Ge$_{3}$Si (Cm), neutral point defect V$_{Ge}$ (site 2 of 12), 64-atom host supercell, Si-rich regime
functional: DFT-LDA
remark: doubtful: it includes the strain energy of another functional's geometry
defect formation energy: 2.31 eV

Mo3CoNi2Si3 (Imm2), (100) surface, 5.5 Å film
functional: GGA-PBEsol
DOS near E$_{F}$ (about ±0.2 eV): 1.018 states/eV per atom

Co$_{3}$Si (Pm-3m)
functional: r2SCAN meta-GGA
mean atomic volume: 10.9 Å^3/atom

CaMg$_{2}$Y$_{3}$(110) slab (P4/mmm), 7.9 Å slab
functional: SG4
theoretical band gap: 0.00 eV

Ta$_{2}$Ti$_{4}$SnPb (C2)
functional: HSE06 hybrid DFT
remark: doubtful: it includes the strain energy of another functional's geometry
heat of formation: -0.12 eV/atom

Mg$_{7}$InSn$_{2}$ (I4/mmm), point defect Bi$_{Sn}$, 25% Bi substitution
functional: MS-PBEl
DOS near E$_{F}$ (about ±0.4 eV): 0.298 states/eV per atom

HfTiPd$_{2}$Cu$_{2}$Al$_{2}$ (P-4m2)
functional: AM05
mean atomic volume: 14.6 Å^3/atom

NaAg$_{3}$HfS$_{4}$ (P-43m), neutral point defect V$_{Hf}$, 36-atom simulation cell
functional: GGA-PBEsol
remark: doubtful: the moment doesn't fit the electron count, so bands are partly filled on this k-mesh
total spin magnetic moment of the cell: 0.668 Bohr magnetons
largest local magnetic moment (spin contribution): 0.075 Bohr magnetons

HgBiAs, thin film exposing the (11-20) face, with a thickness of about 8 Å
functional: HSE12s
remark: doubtful: this k-mesh is coarse for a metal
electron affinity (EA): 3.75 eV

V$_{3}$W(110) slab (Fm-3m), 10.6 Å slab
functional: GGA-PBEsol
work function φ: 4.87 eV

Mg$_{2}$Pb$_{5}$Se$_{7}$ (P-1), neutral point defect V$_{Se}$ (site 1 of 4), 28-atom supercell, referenced to the pure elements
functional: PET-OMat-S (machine-learned potential)
defect formation energy: 2.29 eV

Hf$_{2}$ZrS$_{3}$Se$_{3}$ (R3), point defect Mo$_{Zr}$, substitution level 1/4
functional: HSE06 hybrid DFT
remark: doubtful: it includes the strain energy of another functional's geometry
ΔE$_{sub}$: 4.10 eV